Within DFT-HSE06, a (010)-oriented surface of scandium(III) telluride (C2/c) (12.2 Å slab) is found to have an average distance from each atom to its closest neighbor of 2.817 angstrom, a geometric slab thickness excluding atomic radii of 10.57 angstrom and a shortest interatomic distance of 2.723 angstrom.
Within DFT-r2SCAN, the (010) surface of Ti3Ir2NiInAl2 (Amm2) (18.7 Å film) is found to have an average distance from each atom to its closest neighbor of 2.529 angstrom, a geometric slab thickness excluding atomic radii of 17.21 angstrom and a shortest interatomic distance of 2.388 angstrom.
A (110)-oriented surface of Pb$_5$SnS$_6$ (P2/m) (10.8 Å slab) was studied in DFT-r2SCAN, where its average distance from each atom to its closest neighbor equals 2.733 angstrom, its geometric slab thickness excluding atomic radii equals 9.522 angstrom and its shortest interatomic distance equals 2.595 angstrom.
Within DFT-HSE06, a (010)-oriented surface of lead(II) oxide (P2$_1$2$_1$2$_1$) (8.2 Å slab) is found to have an average distance from each atom to its closest neighbor of 2.208 angstrom and a shortest interatomic distance of 2.198 angstrom.
Within DFT-r2SCAN, a (100)-oriented surface of Ag$_2$HgGeSe$_4$ (I-42m) (5.9 Å slab) is found to have an average distance from each atom to its closest neighbor of 2.415 angstrom, a geometric slab thickness excluding atomic radii of 5.798 angstrom and a shortest interatomic distance of 2.287 angstrom.
Within DFT-r2SCAN, the (010) surface of HfVO4 (P21/c) (7.7 Å film) is found to have an average distance from each atom to its closest neighbor of 1.864 angstrom, a geometric slab thickness excluding atomic radii of 7.558 angstrom and a shortest interatomic distance of 1.699 angstrom.
A (10-11)-oriented surface of Ir$_3$Zn$_2$ (R-3m) (9.4 Å slab) was studied in DFT-PBEsol, where its average distance from each atom to its closest neighbor equals 2.569 angstrom, its geometric slab thickness excluding atomic radii equals 8.732 angstrom and its shortest interatomic distance equals 2.534 angstrom.
Within DFT-r2SCAN, a (100)-oriented surface of Y$_2$ZrCo$_2$ (Immm) (7.5 Å slab) is found to have an average distance from each atom to its closest neighbor of 2.530 angstrom, a geometric slab thickness excluding atomic radii of 5.743 angstrom and a shortest interatomic distance of 2.156 angstrom.
The (110) surface of Fe5PtPdNi3 (P4mm) (5.5 Å film) was studied in DFT-PBEsol, where its average distance from each atom to its closest neighbor equals 2.462 angstrom, its geometric slab thickness excluding atomic radii equals 3.891 angstrom and its shortest interatomic distance equals 2.375 angstrom.
Within DFT-PBEsol, a (100)-oriented film of CaLa$_2$Pd (~11 Å thick, indexed on the ordered crystal's axes, outermost Ca replaced by Mg) is found to have an average distance from each atom to its closest neighbor of 2.883 angstrom, a thickness between the outermost atoms of 10.03 angstrom and a nearest-neighbour separation between a substitutional atom and the host film of 3.117 angstrom.
Within DFT-r2SCAN, a (11-20)-oriented surface of O3-sodium cobalt oxide (4.3 Å slab) (remark: doubtful: the run may have ended in a false, metastable or unconverged electronic or spin state) is found to have an average distance from each atom to its closest neighbor of 1.951 angstrom, a geometric slab thickness excluding atomic radii of 3.503 angstrom and a shortest interatomic distance of 1.774 angstrom.
Within DFT-HSE06, a (110)-oriented surface of ZnHfN$_2$ (I-42d) (6.6 Å slab) is found to have an average distance from each atom to its closest neighbor of 1.987 angstrom, a geometric slab thickness excluding atomic radii of 5.160 angstrom and a shortest interatomic distance of 1.925 angstrom.
Within r²SCAN+D3(BJ), a sheet of NbF4 (I4/mmm) (1 layer) is found to have an average distance from each atom to its closest neighbor of 1.934 angstrom, a thickness between the outermost atoms of 3.719 angstrom and a lattice constant a of 4.092 angstrom.
A (110)-oriented surface of Ti$_2$MoCu (Fm-3m) (4.3 Å slab) was studied in DFT-r2SCAN, where its average distance from each atom to its closest neighbor equals 2.506 angstrom, its geometric slab thickness excluding atomic radii equals 2.019 angstrom and its shortest interatomic distance equals 2.489 angstrom.
A (100)-oriented surface of melilite-type Be$_2$Y$_2$SiO$_7$ (10.9 Å slab) was studied in DFT-HSE06, where its average distance from each atom to its closest neighbor equals 1.688 angstrom, its geometric slab thickness excluding atomic radii equals 9.742 angstrom and its shortest interatomic distance equals 1.497 angstrom.
Within DFT-r2SCAN, the (101) surface of YTi2S4I (P4/mmm) (12.4 Å film) is found to have an average distance from each atom to its closest neighbor of 2.419 angstrom, a geometric slab thickness excluding atomic radii of 11.59 angstrom and a shortest interatomic distance of 2.195 angstrom.
The (10-10) surface of BaLa2Se3 (P-3m1) (15.0 Å film) was studied in DFT-r2SCAN, where its average distance from each atom to its closest neighbor equals 3.001 angstrom, its geometric slab thickness excluding atomic radii equals 13.69 angstrom and its shortest interatomic distance equals 2.820 angstrom.
Within DFT-HSE06, a (001)-oriented surface of BeTlCl$_3$ (C2/m) (10.5 Å slab) is found to have an average distance from each atom to its closest neighbor of 2.229 angstrom, a geometric slab thickness excluding atomic radii of 7.865 angstrom and a shortest interatomic distance of 1.966 angstrom.
A (10-11)-oriented surface of Sc$_4$HfAl$_2$ (R-3m) (12.3 Å slab) was studied in DFT-r2SCAN, where its average distance from each atom to its closest neighbor equals 2.846 angstrom, its geometric slab thickness excluding atomic radii equals 11.65 angstrom and its shortest interatomic distance equals 2.748 angstrom.
Within DFT-r2SCAN, a (110)-oriented surface of Zr$_2$TaFe (P4mm) (6.6 Å slab) is found to have an average distance from each atom to its closest neighbor of 2.687 angstrom, a geometric slab thickness excluding atomic radii of 4.522 angstrom and a shortest interatomic distance of 2.485 angstrom.
Within DFT-r2SCAN, a (11-20)-oriented surface of YScSe$_2$ (R3m) (9.6 Å slab) is found to have an average distance from each atom to its closest neighbor of 2.677 angstrom, a geometric slab thickness excluding atomic radii of 8.129 angstrom and a shortest interatomic distance of 2.540 angstrom.
The (110) surface of Sr2P2O7 (C2/m) (5.7 Å film) was studied in DFT-HSE06, where its average distance from each atom to its closest neighbor equals 1.686 angstrom, its geometric slab thickness excluding atomic radii equals 4.044 angstrom and its shortest interatomic distance equals 1.511 angstrom.
Within r²SCAN+D3(BJ), a 2D sheet of SnTaVS$_6$ (Cm) (layer number N = 1) is found to have an average distance from each atom to its closest neighbor of 2.430 angstrom, a thickness between the outermost atoms of 2.905 angstrom, a lattice constant a of 3.481 angstrom and a cell parameter along the b axis of 18.47 angstrom.
Within r²SCAN+rVV10, a 2D sheet of SrGe$_2$As$_2$ (R-3m) (2 layers thick) is found to have an average distance from each atom to its closest neighbor of 2.703 angstrom, a thickness between the outermost atoms of 15.29 angstrom and an average layer spacing d$_{avg}$ of 8.611 angstrom.
A (110)-oriented surface of MgSn$_2$ (C2/m) (6.1 Å slab) was studied in DFT-PBEsol, where its average distance from each atom to its closest neighbor equals 2.930 angstrom, its geometric slab thickness excluding atomic radii equals 4.586 angstrom and its shortest interatomic distance equals 2.902 angstrom.
Within DFT-HSE06, a (001)-oriented surface of scheelite-type lutetium phosphate (5.5 Å slab) is found to have an average distance from each atom to its closest neighbor of 1.658 angstrom, a geometric slab thickness excluding atomic radii of 4.450 angstrom and a shortest interatomic distance of 1.529 angstrom.
The (110) surface of FrRbMnF6 (F-43m) (12.5 Å film) was studied in DFT-HSE06, where its average distance from each atom to its closest neighbor equals 2.077 angstrom, its geometric slab thickness excluding atomic radii equals 11.62 angstrom and its shortest interatomic distance equals 1.790 angstrom.
Within DFT-r2SCAN, a (100)-oriented surface of Mn$_2$Pd$_6$Ag (C2/m) (12.3 Å slab) (remark: not the ground state) is found to have an average distance from each atom to its closest neighbor of 2.681 angstrom, a geometric slab thickness excluding atomic radii of 10.87 angstrom and a shortest interatomic distance of 2.622 angstrom.
Within DFT-PBEsol, a (110)-oriented film of PtCuAl (approximately 8 Å thick, with Ni on the outermost Cu sites) is found to have an average distance from each atom to its closest neighbor of 2.438 angstrom, a thickness between the outermost atoms of 6.198 angstrom and a nearest-neighbour separation between a substitutional atom and the host film of 2.404 angstrom.
A (001)-oriented surface of Mg$_2$La$_8$In (C2/m) (15.2 Å slab) was studied in DFT-r2SCAN, where its average distance from each atom to its closest neighbor equals 3.359 angstrom, its geometric slab thickness excluding atomic radii equals 13.64 angstrom and its shortest interatomic distance equals 3.242 angstrom.
Within DFT-PBEsol, a (001)-oriented surface of Ca$_2$LaIr (Pnma) (9.8 Å slab) is found to have an average distance from each atom to its closest neighbor of 2.773 angstrom, a geometric slab thickness excluding atomic radii of 8.194 angstrom and a shortest interatomic distance of 2.460 angstrom.
The (100) surface of ZrIrSi (Pnma) (13.0 Å film) was studied in DFT-r2SCAN, where its average distance from each atom to its closest neighbor equals 2.523 angstrom, its geometric slab thickness excluding atomic radii equals 12.80 angstrom and its shortest interatomic distance equals 2.304 angstrom.